PBE+D3+SOC gives NaCd2Ga (No. 216) a volume of 21.8 A^3/atom.

PBE+D3(BJ) gives a substitutional Br impurity at the S site (BrS) (next to 3 Mo) in ordered W0.5Mo0.5SSe (No. 156) (substitution level 1/8) an a of 3.219 Å, a c lattice constant of 12.53 Å, a mean distance between the dopant and its 3 nearest neighbours of 2.610 Å and a volume change per atom of 1.000 %.

PBEsol0 gives a substitutional N impurity at the O site (NO) (site 3 of 4) in ScInSi2O7 (No. 5) (substitution level 1/21) a computed ε(lowest unoccupied) − ε(highest occupied) of 3.421 eV, a total magnetization of the cell of 1 Bohr magnetons and a maximum spin magnetic moment on a single atom of 0.561 Bohr magnetons.

LDA gives Ba3Pb7Ge2 (No. 12) (remark: doubtful) a near-Fermi-level density of states (DOS, window half-width ≈ 0.4 eV) of 0.478 states/eV per atom.

PW91 predicts that the (100) facet of ordered NiGe0.5Si0.5 (No. 4) (14.0-Å-thick slab) has a workfunction of 4.48 eV.

GGA-PBEsol gives Cd3In (No. 166) (remark: doubtful: it relaxed to a cell whose proportions differ from the given one's by over 8%) an elastic tensor component C13 of 52.91 GPa, an elastic tensor component C33 of 72.70 GPa, an elastic tensor component C44 of 16.61 GPa, a polycrystalline Poisson's ratio ν (Hill average) of 0.396, a longitudinal acoustic velocity (polycrystalline average) of 2.988 km s⁻¹ and a shear sound speed (polycrystalline) of 1.238 km s⁻¹.

PBE+D3(BJ) predicts that cadmium(II) chloride (No. 164) (remark: doubtful) has a c lattice constant of 5.834 Å.

r²SCAN gives a freestanding sheet of NbWS4 (No. 6) (4 layers thick) a near-Fermi-level density of states (DOS, window half-width ≈ 0.2 eV) of 0.436 states/eV per atom.

GGA-PBEsol predicts that Nb2CO (R-3m) has a near-Fermi-level density of states (DOS, window half-width ≈ 0.4 eV) of 0.349 states/eV per atom.

GGA-PBEsol predicts that a neutral vacant As site (VAs) (site 6 of 6) in ordered In0.5Ga0.5As (No. 156) (pure-element reservoirs, 36-atom supercell) has an E_f of 2.61 eV.

GGA-PBEsol gives PbSb2O6-type SrSb2O6 (P-31m) a ΔE_f of -1.95 eV per atom.

r²SCAN gives the (100) facet of B3Al2As5 (No. 5) (16.5-Å-thick slab) a surface energy σ of 1.56 J m⁻².